Calculated properties

GeBi₂Te₄, 2D sheet | optB88-vdW (remark: doubtful) | electron affinity 4.98 eV